CaPt4Sn12 (Im-3, no. 204)
functional: r²SCAN, for the best-conducting or the mean polarisation
remark: above a zero of ε1 at 1.87 eV that is too damped to count
energy of the lowest-lying plasmon mode for the most conducting or the mean polarization: 14.31 eV

ZnInPS (R3m)
functional: r²SCAN+rVV10
D_calc: 4.45 g/cc
E_hull (compound itself excluded from the hull): 69 meV atom⁻¹
cohesive energy: 3.33 eV atom⁻¹

BO (Immm, no. 71)
functional: HSE06
calculated Eg^dir: 5.87 eV

BaHfTe3 (Pnma)
functional: HSE06
calculated Eg^dir: 0.87 eV
calculated E_gap with SO coupling: 0.49 eV

Ga3PTe3 (Cc, no. 9), temperature: 900, bands: hse06, carriers: holes, doping: 19
functional: r²SCAN's bands fitted to HSE06's (with spin-orbit coupling)
band gap used in the calculation (HSE06 with spin-orbit coupling): 1.10 eV

MgIn2P4 (I-42d, no. 122), temperature: 300, grain: 20, mass of: In, mass: 31.0
functional: Boltzmann equation in r²SCAN+rVV10, with In's mass set to 31
average lattice thermal conductivity at room temperature for a grain size of 20 nm (BTE, r2SCAN, atomic mass of one element modified): 2.12 W m⁻¹ K⁻¹

Lu2ZrO5 (Cmcm, no. 63)
functional: r²SCAN0
remark: without LO-TO splitting
highest-frequency Γ mode without LO–TO splitting: 742 cm^-1

Ta3Ru (P4/mmm), (001) surface
functional: r2SCAN
surface energy σ: 2.81 J m-2

Ba2CaLa2Ce3O12 (Amm2, no. 38)
functional: HSE06
calculated bandgap: 3.96 eV

RbGaSi7Te12 (P1, no. 1)
functional: PBEsol
volume: 44.2 Å³/atom

LaCo4Sn3Sb9 (P1, no. 1)
functional: perturbation theory (r²SCAN)
clamped-ion permittivity ε∞ used for AMSET transport calculations: 35.3

Li2HfV6N9 (P6_3/mcm, no. 193)
functional: r2SCAN
ΔHf: -1.28 eV atom⁻¹

Cr2S3 (R-3c, no. 167)
functional: r2SCAN
D_calc: 3.88 g/cc
E_hull (compound itself excluded from the hull): 8 meV atom⁻¹
cohesive energy: 4.19 eV atom⁻¹
lab value: Cr2S3 (phase not stated): density = 3.8 g/cm³, cohesive energy = 4.05 eV per atom (heats of formation)

Cs6MnFeO6 (P2_1, no. 4)
functional: r²SCAN+U
D_calc: 5.04 g/cc

AlSiTe (R-3m, no. 166)
functional: HSE06 with spin-orbit coupling where it matters, over all directions
me*: 0.67 m₀

Na4CaBi2 (R-3m)
functional: HSE06+D3
magnetization M: 0.00 μB per atom

CaAu2Ga8 (I4/mmm, no. 139)
functional: PBEsol
volume: 19.1 Å³/atom

delafossite CuCoO2, temperature: 300, mass of: Co, mass: 192.2
functional: Boltzmann equation in r²SCAN, with Co's mass set to 192.2
coherence fraction κC/(κP + κC) at room temperature from r2SCAN BTE calculations with one element's mass modified: 0.08 %
four-phonon contribution to the total scattering rate of heat-carrying phonons at room temperature with one element's mass modified (BTE, r2SCAN): 15.0 %
phonon mean free path at 50% cumulative lattice thermal conductivity at room temperature (BTE, r2SCAN, one element's mass changed): 185.0 nm
BTE-calculated LTC along the a axis at room temperature using r2SCAN with one element assigned a different mass: 93.17 W m⁻¹ K⁻¹
κL along b at room temperature (r2SCAN, phonon BTE, modified mass for one element): 93.17 W m⁻¹ K⁻¹
κL along c at room temperature (r2SCAN BTE, mass of one atomic species changed): 69.21 W m⁻¹ K⁻¹

ordered Rb0.5Na0.5AlC2N4 (P4_122, no. 91)
functional: HSE06
calculated Eg^dir: 5.28 eV

NaCu3S2 (P-3m1)
functional: r²SCAN+rVV10
volume: 20.1 Å³/atom

RbAg3Au2 (P6/mmm)
functional: r2SCAN
ΔHf: -0.12 eV atom⁻¹

KMgB4 (P6/mmm, no. 191)
functional: r2SCAN
shear modulus: 80 GPa
Young modulus: 192 GPa

ordered K0.5Na0.5GaSb4 (Pmn2_1, no. 31)
functional: r²SCAN+rVV10
volume: 31.3 Å³/atom

MgGa6Al5Nb3O24 (Cm, no. 8)
functional: r2SCAN
volume: 11.0 Å³/atom

CoTa9O24 (P1)
functional: r²SCAN+rVV10
volume: 11.5 Å³/atom

(010)-oriented Hg2GaSCl2 surface (C2/m, no. 12)
functional: r2SCAN
surface energy σ: 0.10 J m-2

GeSi3C4 (I-42m)
functional: DD-r²SCANH with spin-orbit coupling
difference between the lowest direct and fundamental band gaps (E_dir − Eg) in DD-r2SCANH: 0.05 eV

TmBO3 (P-62c, no. 190)
functional: PBE0
remark: without LO-TO splitting
highest-frequency Γ mode without LO–TO splitting: 1262 cm^-1

Sc4As3Se (Pm-3m, no. 221), spin-orbit: if heavy
functional: r2SCAN
phonon-limited resistivity at room temperature along the most conductive direction (r2SCAN, with any spin-orbit correction): 18.18 uOhm cm
resistivity along the most resistive direction divided by that along the least resistive (r²SCAN, any spin-orbit correction included): 1.00
phonon-limited electrical resistivity at 77 K from the Ziman formula: 1.84 uOhm cm
phonon-limited TCR at room temperature (r2SCAN, including any SOC correction): 0.386 % per K
Drude relaxation time at room temperature (r2SCAN, with any spin-orbit correction): 19.8 fs
unscreened free-carrier plasma energy (r2SCAN meta-GGA, any SOC correction included): 3.68 eV

alpha-VO(SO4), temperature: 300
functional: r²SCAN+U
remark: without scattering by spins
r2SCAN+U Boltzmann-transport lattice thermal conductivity κl along the highest-κ direction at room temperature: 10.30 W m⁻¹ K⁻¹
r2SCAN+U BTE mean phonon thermal conductivity at room temperature neglecting phonon-isotope scattering: 8.23 W m⁻¹ K⁻¹
a-axis lattice thermal conductivity κ_lat at room temperature (r2SCAN+U, phonon BTE): 10.30 W m⁻¹ K⁻¹
b-axis lattice thermal conductivity κl at room temperature from Boltzmann transport theory at the r²SCAN+U level: 10.30 W m⁻¹ K⁻¹
κph ∥ c (300 K, BTE, r2SCAN with Hubbard U): 3.99 W m⁻¹ K⁻¹

Sc3O4 (Cmcm)
functional: r2SCAN
volume: 11.1 Å³/atom

Mg3Cu2H (I4/mmm, no. 139)
functional: r2SCAN
volume: 14.2 Å³/atom